First-principles data

compound	system	method	remark	log10 of the rate constant from the adsorbed state in s⁻¹ at 250 °C
amorphous HfO2 with 6.7 OH per nm²	reaction O-H* + Hf(MeCp)2Me2 → O-Hf(MeCp)Me2* + MeCpH (Hf(MeCp)2Me2 = dimethylbis(methylcyclopentadienyl)hafnium) at a full inhibitor layer of bis(dimethylamino)dimethylsilane (bound by SiMe2(NMe2)2 + H* → SiC4H12N* + C2H7N; 1.7 per nm²), less one molecule per cell,, 1.19 nm² cell, gas at 10 Pa	transition-state theory on HSE06-D3(BJ)//r²SCAN+rVV10	not checked against measurements; an unconfirmed saddle; one patch of a glass that a learned potential made; with estimated vibrations	-12.1